Calculated properties

1. V2S3 (vanadium sesquisulfide) [R-3c], under 4 GPa: HISS mean atomic volume 14 Å^3/atom
2. GeNiTi [Pnma], -1.5% (001) biaxial strain: r²SCAN mean atomic volume 13 Å^3/atom